* ordered Ga$_2$Se$_{0.5}$S$_{2.5}$, 2D sheet: DFT (PBE) E$_f$ -0.51 eV per atom
* TiTaSe4 (Cmmm): DFT (PBEsol) E$_f$ -0.81 eV per atom
* Na6CSe (P-6m2): MACE-MPA-0 (machine-learned potential) E$_f$ 0.10 eV per atom
* LuCuSn (P6$_3$mc): DFT (PBEsol) E$_f$ -0.62 eV per atom
* Hf$_2$Pd (I4/mmm): PET-MAD-S 1.6 (machine-learned potential) E$_f$ -0.51 eV per atom
* rock salt lanthanum monosulphide: DFT (PBEsol) E$_f$ -2.24 eV per atom; vs observed: formation enthalpy -109 kcal/mol (298 K)
* GaNbO4 (P-4m2): MACE-MPA-0 (machine-learned potential) E$_f$ -2.30 eV per atom
* RhCo (P3m1), P3m1 ordering, 38% unlike pairs: PW91 (remark: doubtful: it includes the strain energy of another functional's geometry) E$_f$ 0.09 eV per atom